Simulation summary

HSE06 predicts that Mn(Zr) in monoclinic ZrO₂ (charge 0, spin 3/2, about C1 symmetry, nucleus: Zr with 7 O at 2.06 to 2.28 Å, 3.3 Å from the atom with the most spin) (remark: not checked against measurements) has a quadrupole interaction constant eQV_zz/h for zirconium-91 of -30.5 MHz and an asymmetry parameter of the electric-field-gradient (EFG) tensor of 0.11.